Q: What does HSE06 (partly with r²SCAN force constants) + T-matrix and Boltzmann transport give for Pt on Ge's site in diamond-cubic Ge [Fd-3m] (neutral, 1e20 defects/cm³) (remark: the same calculation in r2SCAN missed its lab check; rough, as its electronic state depends on the k-points; rough, as an atom is too loosely held to be harmonic; the force constants are rough)?
A: The average phonon-defect scattering rate at 0.5 THz due to the mass difference only is 0.032 ns⁻¹, the average phonon-defect scattering rate at 1 THz due to the mass difference only is 0.74 ns⁻¹, the average phonon-defect scattering rate at 1.5 THz due to the mass difference only is 10 ns⁻¹, the average phonon-defect scattering rate at 2 THz due to the mass difference only is 68 ns⁻¹, the average phonon-defect scattering rate at 3 THz due to the mass difference only is 23 ns⁻¹ and the average phonon-defect scattering rate at 4 THz due to the mass difference only is 10 ns⁻¹.

Task: estimate the PBEsol ΔSCF on HSE06 geometries result for an Al atom (bonded to 4 O at 1.80 to 1.89 Å; 5.8 Å into the amorphous Al2O3 from the interface) in a stack of Al2O3/Si(001) (remark: atoms' shifts narrowly missed their lab check; one small model of the interface; the frozen core made Al's shifts 12% off in test molecules).
Answer: EB − ⟨EB⟩ for Al 2p (average taken inside the amorphous Al2O3) 0.59 eV, Al 2p binding energy shift without final-state screening, measured from the average line inside the amorphous Al2O3 0.67 eV and final-state part of the Al 2p CLS (vs. a-Al2O3 interior mean) -0.08 eV

Task: estimate the r²SCAN+rVV10 result for a surface O atom (bonded to H and Si, and to Hf of the adsorbate; level with the adsorbate-free surface's top heavy atom) beside the adsorbed product of the step O-Hf(C5H5)(NMe2)2* + H2O → O-Hf(NMe2)2(OH)* + CpH (earlier: HfCp(NMe2)3 binds at O-H and loses NMe2 as HNMe2) on α-cristobalite SiO2(101) surface with 4.9 single silanol groups per nm² (coverage 0.61 per nm²) (remark: the product may have lower forms).
Answer: interatomic distance between bonded O and H atoms 0.97 Å, interatomic distance between bonded O and Si atoms 1.66 Å and distance from surface O to the bonded Hf atom of the adsorbate 2.39 Å

Q: What does ωB97M-V//ωB97X-D3(BJ) give for gaseous InMe2(NEtMe) (name: (ethylmethylamido)dimethylindium)?
A: The N 2p character of the vertically ionized orbital is 72 %, the H 1s character of the vertically ionized orbital is 13 %, the C 2p character of the vertically ionized orbital is 6 %, the In 5p character of the vertically ionized orbital is 6 % and the r.m.s. radius of the orbital that loses an electron on vertical ionisation is 1.6 Å.

Q: What does DFT-HSE06 give for wurtzite GaN alloyed with Sr and Zr at 25% and 25% of the cation sites, respectively (stress-free, one quasi-random Ga24Sr12Zr12N48 cell) (remark: not checked against measurements)?
A: The ε11^S (static, ⊥ c) is 14.04 and the static dielectric constant parallel to c at constant strain, ε∥^S is 17.24.

Task: estimate the a collision-limit estimate on ωB97M-V//PBE0-D3(BJ) result for the gas-phase reaction BiMe2(NHtBu) → BiMe2 + NHtBu (remark: not checked against measurements).
Answer: log10 of an upper bound on the high-pressure rate constant in s⁻¹ at 200 °C -3.5, log10 of an upper bound on the high-pressure rate constant in s⁻¹ at 300 °C 0.6 and log10 of an upper bound on the high-pressure rate constant in s⁻¹ at 400 °C 3.4

Task: estimate the DFT-r2SCAN result for an N atom (bonded to 6 Ti at 2.00 to 2.21 Å; bonded to the added Ti; in the electrode's outer plane against the amorphous HfO2) at Ti on Hf's site (2.1 Å into the amorphous HfO2 from the electrode's outer plane) in a stack of amorphous HfO2 and amorphous SiO2 between TiN(001) electrodes with 1.7 more O per nm² (remark: one small model of the interface; includes a wider rearrangement of the stack).
Answer: ground-state net Bader charge on the nitrogen atom -1.81 e

Q: What does DFT-r2SCAN give for the asymmetric 53° grain boundary (12 -10 -2 3)/(-4 -6 10 13) in hcp Ru with interstitial O (site ranked 1 of 161 from the most stable by a learned potential, 0.77 solute atoms per nm²) (remark: not checked against measurements)?
A: The E_seg relative to the most stable site in bulk Ru (negative if bound) is -2.54 eV.

Task: estimate the DFT-PBEsol result for titanium replacing carbon in 4H-SiC (4H polytype, hexagonal (h) C site, charge +2, Ti relaxed off the site, like an interstitial beside a vacancy) (remark: from a small supercell, whose images affect the defect strongly).
Answer: d(Ti–C) for the 2 closest C neighboring Ti or its starting site 2.13 Å, spring constant for stretching between titanium and each of the 2 closest carbon atoms adjacent to it or to its initial position 7.7 eV/Å², d(Ti–Si) for the nearest Si atom among the neighbours of Ti and of its original site 2.23 Å, Ti–Si bond-stretching force constant (closest Si atom among the neighbours of Ti and of its original site) 15.1 eV/Å², titanium–silicon separation (2nd–3rd closest Si atoms neighbouring Ti or its initial position) 2.34 Å and k_stretch(Ti–Si) for the 2nd–3rd nearest Si neighbouring Ti or its starting site 11.1 eV/Å²

Q: What does RPBE on rescaled rev-vdW-DF2 geometries give for Si-terminated NbSi2(10-12) with one Si atom in the surface plane replaced by Ag (remark: the same calculation in rev-vdW-DF2 missed its lab check on pure metals)?
A: The substitution energy of Ag for Si relative to bulk Ag and bulk Si is 1.28 eV and the segregation energy relative to the equivalent site 4.1 Å below the surface (negative if this site is favored) is -1.21 eV.

Q: What does a collision-limit estimate on r²SCAN-D4//PBE0-D3(BJ) give for the gas-phase reaction WOCl4(NH3) → WOCl4 + NH3 (remark: not checked against measurements)?
A: The log10 of an upper bound on the high-pressure rate constant in s⁻¹ at 200 °C is 6.8, the log10 of an upper bound on the high-pressure rate constant in s⁻¹ at 300 °C is 8.5 and the log10 of an upper bound on the high-pressure rate constant in s⁻¹ at 400 °C is 9.6.

Q: What does B2GP-PLYP-D3(BJ)//ωB97X-D3(BJ) give for the gas-phase dissociative ionization e⁻ + InPhCl2 → InCl2 + Ph⁺ + 2 e⁻ (remark: not checked against measurements)?
A: The minimum energy thermochemically required for the reaction at 0 K is 11.34 eV.

Q: What does r²SCAN+rVV10 on rev-vdW-DF2 geometries give for an ordered monolayer of the alkene C20H40 (Si-H* + R-CH=CH2 → Si-CH2CH2R*, R = octadecyl) on Si(111) with every atop Si site capped by one H atom (5.21 molecules per nm², 2 per cell) (remark: this kind of calculation missed its lab check; such changes were mostly too negative)?
A: The coating-induced vacuum level shift without band bending is -0.92 eV.

Q: What does binary-encounter-Bethe (BEB) theory on Hartree-Fock orbitals with an ωB97M-V threshold give for gaseous ScF3 (name: scandium trifluoride) (remark: not checked against measurements; Hartree-Fock's electronic state may differ from DFT's)?
A: The total electron-impact ionization cross section at 15 eV is 0.0253 Å², the total electron-impact ionization cross section at 20 eV is 0.694 Å², the total electron-impact ionization cross section at 30 eV is 2.43 Å², the total electron-impact ionization cross section at 50 eV is 4.29 Å², the total electron-impact ionization cross section at 70 eV is 5.21 Å² and the total electron-impact ionization cross section at 100 eV is 5.70 Å².

Q: What does optB88-vdW//rev-vdW-DF2 give for the reaction Rh(acac)* → Rh* + acac* on Rh(111) (acac: acetylacetonate) (remark: this method puts whole depositions too far uphill)?
A: The reaction energy with each species adsorbed separately is 0.23 eV.

Q: What does RPBE//r²SCAN+rVV10 give for the reaction BuSH → SBu* + H* (by S-H scission, on the surface's metal atoms; BuSH = butanethiol) on W(110) + (2×1)-O(3-fold hollow) at θ = 1/2 (1.13 nm² cell) (remark: not checked against measurements)?
A: The reaction energy before product desorption, relative to the separated reactants, with the surface annealed is -1.21 eV.

Q: What does one-shot HSE06 on r²SCAN+rVV10 orbitals and geometries give for a free-standing (-111) slab of monoclinic (P21/c) HfO2 with 6 cation layers (bare, doped with 1 N for O and 1 F for O per 44 Å² cell, dopants in the middle layers) (remark: not checked against measurements; the k-mesh can miss a band edge)?
A: The IE (higher-E_vac face) is 7.60 eV, the ionization potential (IP) at the face with the lower vacuum level is 7.47 eV, the electron affinity (EA) at the higher-vacuum-level face is 2.27 eV, the electron affinity relative to the lower of the film's two vacuum levels is 2.14 eV and the calculated E_gap (counting any surface states) is 5.33 eV.

Task: estimate the HSE06 ΔSCF on r²SCAN+rVV10 geometries result for a surface O atom (bonded to Si, and to Si of the adsorbate; 0.1 Å above the adsorbate-free surface's top heavy atom) beside the adsorbed product of the step O-H* + SiMe3(NMe2) → O-SiMe3* + HNMe2 on OH/H-terminated Si0.5Ge0.5(100) (OH on Si and H on Ge of each dimer, alternating sides along the row) (coverage 0.82 per nm²) (remark: its lab check passed, but had no case like this; one random arrangement of the alloy; the product may have lower forms).
Answer: O 1s core-electron binding energy (CEBE) from the adsorbate-free substrate's vacuum level on a scale anchored to one measured line 535.73 eV

Task: estimate the DFT-r2SCAN result for an O atom (bonded to 3 Ga; 2.58 Å from the defect) at interstitial H (charge -1; as H on metal; nearest metals Ga at 1.6 Å, Ga at 2.1 Å, Ga at 2.8 Å, Ga at 2.8 Å and Ga at 3.5 Å) in amorphous Ga2O3 (a-Ga2O3) (remark: such values missed their lab check; a learned potential made the glass; usually not the lowest form at this charge).
Answer: C_Q(¹⁷O) 5.00 MHz and electric field gradient asymmetry parameter 0.18

Q: What does ωB97X-D3(BJ) give for gaseous SnEt3⁻ (singlet, anion of: triethyltin)?
A: The Sn(center)–C(ligand) distance is 2.235 Å, the C-Sn-C bond angle (min.) is 94 degrees and the widest C–Sn–C angle is 95 degrees.

Task: estimate the DFT-r2SCAN result for zinc blende Al0.67Sc0.33N with Ca on 6.25% of the cation sites and compensating vacancies on 2.08% of the N sites (stress-free, one quasi-random Al29Sc16Ca3N47 cell) (remark: not checked against measurements).
Answer: a-axis lattice constant 4.595 Å

Task: estimate the HSE06 ΔSCF on r²SCAN+rVV10 geometries result for a surface O atom (bonded to 3 Mg, and to Mg of the adsorbate; level with the adsorbate-free surface's top heavy atom) beside the adsorbed product of the step O-Mg(C5H5)* + H2O → O-Mg(OH)* + CpH (earlier: MgCp2 binds at O-H and loses Cp as CpH) on hydroxyl-terminated MgO(111) with 13.1 bridging OH groups per square nanometer (coverage 1.09 per nm²) (remark: its lab check passed, but had no case like this; the product may have lower forms).
Answer: O 1s core-electron binding energy (CEBE) from the adsorbate-free substrate's vacuum level on a scale anchored to one measured line 531.39 eV and O 1s core-level shift with respect to the substrate line -0.70 eV

Q: What does DFT-r2SCAN give for the coincidence interface of Mo(110) with N-terminated TiN(111) (matched at 14:13 surface cells, rotated by 0.8°, TiN strained by 0.2% and -2.7%) (remark: this method missed its lab check; an idealized interface)?
A: The Wad is 4.75 J m-2 and the work of separation, with each side retaining its own interfacial atoms is 5.24 J m-2.

Q: What does harmonic transition-state theory on r²SCAN+rVV10//rev-vdW-DF2 give for the reaction HCOOH* + F* → HCOO* + HF* on Ir(111) precovered with 11.6 F per nm² (1.03 nm² cell) (remark: the same calculation in rev-vdW-DF2 missed its lab check on clean surfaces' barriers; only an estimate, as no saddle converged; may be too fast, as any rise to the separated fragments isn't counted)?
A: The log10 of the forward rate constant in s⁻¹ at 200 °C, per site at unit coverages is 8.2, the log10 of the forward rate constant in s⁻¹ at 300 °C, per site at unit coverages is 9.1 and the log10 of the forward rate constant in s⁻¹ at 400 °C, per site at unit coverages is 9.8.

Task: estimate the DFT-PBEsol result for Al vacancy in Ru2Al3 [I4/mmm] (remark: the same calculation in r2SCAN missed its lab check on diffusion in compounds; uses lower magnetic states in which it wasn't relaxed).
Answer: effective energy of formation of the defect at 300 °C, stoichiometric crystal 2.23 eV

Q: What does DFT-HSE06 give for fluorine replacing arsenic in GaAs (charge +1, spin 1/2, about Cs symmetry, nucleus: As with 4 Ga at 2.45 Å, 6.19 Å from the atom with the most spin, mean of 2 alike) (remark: this charge is never the stable one; the isotropic part lacks core polarization; in a test radical the isotropic part was over 25% off the all-electron value)?
A: The isotropic part of the ⁷⁵As hyperfine interaction is 42.1 MHz and the ⁷⁵As anisotropic hyperfine constant b (A∥ = a + 2b) is 5.73 MHz.

Task: estimate the ωB97M-V/SMD//B3LYP-D4 result for the fourth transition state in the aqueous cleavage of the Si-N bond of Si(NHSiH3)2F-NHSiH3 (a cluster model of silicon nitride) by NH3 (3 further explicit waters, etchant at 1 mol/L, associative path; at this point: Si-N breaks).
Answer: Si-N Wiberg bond order (bond to the leaving group) 0.13, IAO atomic charge at the Si centre 1.77 e and IAO charge on the leaving N -0.98 e

Q: What does PBEsol on rescaled r²SCAN geometries give for the substitutional-interstitial Al-B pair (Al on the Cu site) in Cu [Fm-3m, cubic] (108-site supercell, 4.06 Å apart, sharing 1 host neighbour, B beside 6 Cu) (remark: not checked against measurements; the lone B has another site of nearly the same energy; may not be converged with the k-mesh)?
A: The binding energy of the complex (positive if association is favoured) is 0.002 eV.

Q: What does LDA on r²SCAN+rVV10 geometries give for a wurtzite-phase Al0.67Sc0.33N(0001) layer between two aluminum (111) contacts held at the same potential (8 cation planes thick, ordered alloy with zigzag chains of the rarer cation, fcc Al strained to fit the film, abrupt single-domain model, with 1 N removed and 1 O added for each outermost cation at its top interface) (remark: not checked against measurements; an electrode reconstructed)?
A: The energy of the up-polarized state relative to the down-polarized state is 0.11 J m-2.

Q: What does DFT-PBEsol give for Si at the Σ19 (116)[1-10] symmetric tilt grain boundary in bcc Mo (1.63 solute atoms per nm²) (remark: the same calculation in r2SCAN missed its lab check)?
A: The segregation energy at the most stable site, relative to the most stable site in bulk Mo (negative = bound) is -1.51 eV.

Q: What does HSE06 on r²SCAN geometries give for an O atom (bonded to 2 In and 1 Ga; 3.02 Å from the defect) at an O vacancy holding two H (charge +2; as one H on metal and a hydroxyl; the missing O was bonded to 4 In; nearest metals In at 2.3 Å, In at 2.3 Å, In at 2.3 Å, In at 2.6 Å and Ga at 3.6 Å) in amorphous InGaZnO4 of low density (5.53 g/cm³) (remark: such values missed their lab check; a learned potential made the glass)?
A: The C_Q(¹⁷O) is 5.16 MHz.

Q: What does ωB97M-V/SMD//B3LYP-D4 give for the aqueous cleavage of the Si-O bond of Si(CH3)(OH)2-OSiH3 (a cluster model of a low-k organosilicate) by water (helped by F⁻) (3 further explicit waters, etchant at 1 mol/L, associative path) (remark: this method missed its lab check)?
A: The relative Gibbs energy of the pre-reactive complex (25 °C, separated reactants as zero) is 12.8 kJ mol⁻¹, the relative Gibbs energy of TS1 (Si-O formation, 25 °C, separated reactants taken as zero) is 72.4 kJ mol⁻¹, the Gibbs free energy of the intermediate (adduct) relative to the separated reactants at 25 °C is 71.2 kJ mol⁻¹, the ΔG_TS2 (Si-O breaking + H transfer, T = 25 °C, relative to the free reactants) is 101.7 kJ mol⁻¹ and the ΔG(separated reactants → product complex) at 25 °C is 21.2 kJ mol⁻¹.